DFT results

Pb3Sn2SeTe4 [I4mm], (100) surface, 4.5 Å film by PBEsol => valence band maximum below the vacuum level 4.61 eV
In6Se5S [#8], 2D sheet, 1L nanosheet by PBE+D3(BJ) => formation enthalpy -0.44 eV/atom
TaVN2 [P-6m2], (11-20) surface, 4.3 Å film by PBEsol => electronic density of states near the Fermi level (within about 0.2 eV) 0.670 states/eV per atom, spin polarisation of the electronic states near the Fermi level 16.35 %
HfTa2O6 (100) surface [#139], 7.1 Å thick layer by revPBE => electronic density of states near the Fermi level (within about 0.2 eV) 0.153 states/eV per atom
ordered Ge1.5Si1.5N4 [#6], B_{Si} defect (site 1 of 3), substituted fraction x = 1/6 by PBEsol => energy of substitution 3.07 eV
ordered Nb0.5Ta0.5Al3 [#65], Cu_{Al} defect (site 2 of 3), substituted fraction x = 1/24 by PBEsol => cell parameter a 5.387 Å, b 8.575 Å, lattice parameter c 5.386 Å, doped-site bond distance d_avg, averaged over the 12 nearest neighbours 2.766 Å, lattice volume change on a per-atom basis -0.468 %
TaW2N3 (10-10) surface [#189], 12.9 Å thick layer by PBE => vacuum work function 4.59 eV
Al3PAs2 [P3m1], neutral P vacancy, 24-atom cell, from the pure elements by MACE-MPA-0+D3(BJ) (machine-learned potential) => formation energy 3.57 eV
ZnSiN2 [#160], O_{N} defect (next to 1 Si), substituted fraction x = 1/14 by MACE-MPA-0 (machine-learned potential) => energy of substitution -2.71 eV
Sn6Ge3Si5 [#1], Mg_{Sn} defect (site 5 of 6), substituted fraction x = 1/12 by r2SCAN+rVV10 (remark: doubtful: it includes the strain energy of another functional's geometry) => energy of substitution 0.57 eV
Mn2AlB2 MAB phase (100) surface [#65], 8.7 Å thick layer by PBE => magnetization M 0.58 μB/atom
SnPt2S2TeSe3, 2D sheet by r2SCAN => avg. NN distance rNN 2.488 Å, vertical height h between the lowest and highest atoms 3.050 Å, cell parameter a 6.447 Å, b 6.454 Å, mean Se–neighbor distance (3 nearest neighbors) 2.584 Å, mean Te–neighbor distance (3 nearest neighbors) 2.728 Å